First-principles data

Task: estimate the GGA-PBEsol result for MgHfBi in P4/nmm, #129.
Answer: heat of formation -0.29 eV per atom

Task: estimate the SevenNet-l3i5+D3(BJ) (machine-learned potential) result for Al₄InGa₃N₈ in Cm, #8.
Answer: heat of formation -0.96 eV per atom

Q: What does r²SCAN give for a neutral F vacancy (next to 1 La and 1 Mn) in LaMnF5 in C2/c (28-atom cell) (remark: not the ground state; doubtful: the run may have ended in a false, metastable or unconverged electronic or spin state)?
A: The total spin magnetic moment of the cell is 19 μB.

Q: What does r²SCAN give for Hf₂TiPd₄As₄ in P1, #1?
A: The length of lattice vector a is 3.859 Å, the b-axis lattice constant is 6.495 Å and the c is 7.664 Å.